Compound; System; Theory; Remark; Stable charge from the valence band maximum to the conduction band minimum of GaN [e]
unsaturated bond on a Ga atom bonded to three N atoms, close to the interface of Si3N4 on GaN(1-100); 0.6 Å into the GaN from interface 1; r²SCAN; "one site in one model; shallow levels aren't counted"; 1
O-on-N substitution close to the Al2O3/GaN(0001) heterointerface; 6.1 Å into the GaN from interface 2, the N face, (000-1), of GaN against Al2O3, at a site bonded to 4 Ga; TASK; "one site in one model; shallow levels aren't counted"; 1